Computed values

4H-SiC (P63mc), Pt on Si's site, 4H polytype, charge -2, spin 1, on the hexagonal site of Si, about C3v symmetry, nucleus: Pt with 4 C at 2.09 to 2.13 Å, part of the defect and with the most spin
functional: DD-PBE0 on HSE06 geometries
remark: the ground state is unsure
spin-up minus spin-down electron count in the atom's Voronoi cell: 0.727 electrons